First-principles data

* wurtzite AlN (P63mc, hexagonal), complex formed by a N interstitial and a Sc-for-Al substitution (N_i–Sc_Al), charge +2, spin 1/2, about Cs symmetry, nucleus: Sc with 6 N at 2.00 to 2.34 Å, part of the defect, 2.33 Å from the atom with the most spin: DD-PBE0 on HSE06 geometries (remark: not checked against measurements) nuclear quadrupole coupling constant of ⁴⁵Sc -46.5 MHz
* ordered Hf0.5Zr0.5O2 (Pc, monoclinic), Sc-for-Hf substitution (ScHf), polar orthorhombic phase, Hf and Zr in alternate (001) planes, charge 0, spin 1/2, about C1 symmetry, nucleus: Sc with 7 O at 2.11 to 2.32 Å, part of the defect, 2.16 Å from the atom with the most spin: hybrid DFT (HSE06) (remark: not checked against measurements; a lower, rearranged state exists) nuclear quadrupole coupling constant of ⁴⁵Sc 9.20 MHz, asymmetry of the EFG tensor 0.84
* HfO2 (Pca21, orthorhombic), complex formed by a Si-for-Hf substitution and a Sc-for-Hf substitution (SiHf–ScHf), charge -2, spin 1/2, about C1 symmetry, nucleus: Sc with 7 O at 2.13 to 2.35 Å, part of the defect, 3.25 Å from the atom with the most spin: hybrid DFT (HSE06) (remark: not checked against measurements; the electron may be partly the host's own) nuclear quadrupole coupling constant of ⁴⁵Sc -9.70 MHz, asymmetry of the EFG tensor 0.52
* corundum (Al2O3), Sc-for-Al substitution (ScAl), charge -1, spin 1/2, about C1 symmetry, nucleus: Sc with 6 O at 2.04 to 2.19 Å, part of the defect and with the most spin: PBEsol on HSE06 geometries (remark: not checked against measurements) nuclear quadrupole coupling constant of ⁴⁵Sc 3.16 MHz